Al-substituted Σ27 (1 4̄ 1)/(1̄1 4̄ 5) asymmetric boundary (Ru site, θ = 35.4°) of CsCl-type RuAl, lowest-energy configuration found, 1.77 antisites/nm²
functional: PBEsol
remark: not checked against measurements
avg. segregation energy per anti-site atom (ref. substitutional site in bulk RuAl, negative = attractive): -1.23 eV